Within revPBE, orthorhombic europium(III) fluoride (remark: it relaxed far from the starting structure) is found to have a m_spin(Eu) of 5.89 Bohr magnetons.
Within optB86b-vdW, EuB6 (europium hexaboride) (Pm-3m) is found to have a m_spin(Eu) of 6.66 Bohr magnetons.
perovskite ETO (Pm-3m) was studied in vdW-DF-cx, where its m_spin(Eu) equals 6.60 Bohr magnetons.
Within revPBE, Eu2W3O12 (C2/c) is found to have a m_spin(Eu) of 6.07 Bohr magnetons.
EuSe2 (europium diselenide) (I4/mcm) was studied in r2SCAN+D3, where its m_spin(Eu) equals 6.79 Bohr magnetons.
Within r2SCAN+D4, Eu3Fe5O12 garnet is found to have a m_spin(Eu) of 6.02 Bohr magnetons and a m_spin(Fe) of 3.78 Bohr magnetons.
EuIn2As2 (P63/mmc) was studied in PBE0, where its m_spin(Eu) equals 6.93 Bohr magnetons.
Within r2SCAN, CdEuGeS4 (Ama2) is found to have a m_spin(Eu) of 6.85 Bohr magnetons.
Within PBEsol, Pd2EuSi2 (I4/mmm) is found to have a m_spin(Eu) of 6.60 Bohr magnetons.
EuPO4 (europium phosphate) (P21/c) was studied in AM05, where its m_spin(Eu) equals 6.07 Bohr magnetons.
AuEuSb (P63/mmc) was studied in AM05, where its m_spin(Eu) equals 6.80 Bohr magnetons.
Within BLYP, W2BiEuO9 (Pnma) is found to have a m_spin(Eu) of 6.00 Bohr magnetons.
Within PBE, skutterudite Ru4EuSb12 is found to have a m_spin(Eu) of 6.81 Bohr magnetons.
Within BEEF-vdW, KEuPSe4 (P21/m) is found to have a m_spin(Eu) of 6.86 Bohr magnetons.
EuK2GeSe5 (P21/c) was studied in r2SCAN+D4, where its m_spin(Eu) equals 6.83 Bohr magnetons.
ZnEu2Ge2OS6 (P-421m) was studied in AM05, where its m_spin(Eu) equals 6.69 Bohr magnetons.
IrEuGe3 (I4mm) was studied in r2SCAN, where its m_spin(Eu) equals 6.74 Bohr magnetons.
Within PBE+D3, MgEu9B20O41S2 (P63/m) is found to have a m_spin(Eu) of 6.33 Bohr magnetons.
ZnEuGeS4 (Fddd) was studied in BLYP, where its m_spin(Eu) equals 6.79 Bohr magnetons.
EuLiPSe4 (Ama2) was studied in revPBE, where its m_spin(Eu) equals 6.81 Bohr magnetons.
Ga2EuSe4 (Fddd) was studied in r2SCAN, where its m_spin(Eu) equals 6.89 Bohr magnetons.
Within r2SCAN0, rock-salt europium telluride is found to have a m_spin(Eu) of 6.98 Bohr magnetons. In the lab, it shows an ordered moment of 6.94 μB (NaCl type, for Eu, extrapolated to 0 K).
Within r2SCAN+rVV10, Eu (europium) (Im-3m) is found to have a m_spin(Eu) of 7.27 Bohr magnetons. Experimentally, Eu (phase not stated) has an ordered moment of 5.9 μB (for Eu, 4.2 K, neutron diffraction).
Within revPBE, rock-salt europium(II) sulfide (Fm-3m) is found to have a m_spin(Eu) of 6.76 Bohr magnetons.